Simulation summary

When HORb (space group Cmc21, #36) is calculated with r²SCAN, the maximum longitudinal piezoelectric modulus e is 0.11 C/m2, the maximum longitudinal piezoelectric coefficient d_33* is 7.5 pC/N, the highest shear-mode piezoelectric charge coefficient is 11.5 pC/N, the absolute value of the hydrostatic piezoelectric charge coefficient is 3.0 pC/N, the max. longitudinal piezo voltage constant g is 93.3 mV m/N and the highest thickness coupling coefficient k_t² is 0.4 %. When OPSbSr4 (space group I4mm, #107) is calculated with r2SCAN+rVV10 and r2SCAN, the maximum longitudinal piezoelectric modulus e is 0.62 C/m2, the maximum longitudinal piezoelectric coefficient d_33* is 9.3 pC/N, the highest shear-mode piezoelectric charge coefficient is 9.6 pC/N, the absolute value of the hydrostatic piezoelectric charge coefficient is 4.1 pC/N, the max. longitudinal piezo voltage constant g is 72.0 mV m/N and the highest thickness coupling coefficient k_t² is 3.7 %.